Simulation summary

N-decorated O vacancy near the interface of amorphous SiO2 on amorphous InGaZnO4 (interface model 2) (in the amorphous InGaZnO4, 2.3 Å away from interface 1) was studied in HISS (remark: one site in one model; the defect moves or rebonds away from this site; an unsure charge correction; a lower structure may be missing; not checked against measurements), where its ΔE of the passivation reaction with N2 molecules as reference, E_F = midgap of a-InGaZnO4 (ΔE < 0 exothermic) equals 1.71 eV and its reaction energy of passivation by NH3 with release of 3/2 H2, Fermi level at midgap of amorphous InGaZnO4 (negative = exothermic) equals 2.94 eV. Within DFT (r2SCAN), an O vacancy plus N close to the interface between orthorhombic-phase HfO2(100) and amorphous SiO2 (in o-HfO2, 0.7 Å away from interface 1) (remark: one site in one model; a lower state of another sort isn't counted; not checked against measurements) is found to have a reaction energy for defect passivation by N2 molecules (negative for exothermic), Fermi level at gap centre of orthorhombic-phase HfO2 of 1.06 eV and a passivation reaction energy (negative if exothermic) from NH3, releasing 3/2 H2 (Fermi level at mid-gap of orthorhombic HfO2) of 2.05 eV.